Computed values

An O atom (neighbours Ga at 1.82 Å (which has 3 O), Zn at 1.86 Å (3 O), In at 2.24 Å (5 O); 2.65 Å from the defect) at an O vacancy holding one H (charge +1; as H on metal; the missing O was bonded to 2 Ga and 2 Zn; nearest metals Ga at 1.8 Å, Ga at 1.9 Å, Zn at 2.6 Å, Zn at 3.3 Å and Zn at 3.6 Å) in amorphous InGaZnO4 of low density (5.24 g/cm³) was studied in HSE06 on r2SCAN geometries (remark: such values missed their lab check; a learned potential made the glass), where its ¹⁷O NMR quadrupolar coupling parameter C_Q equals 5.87 MHz and its electric field gradient asymmetry parameter equals 0.67.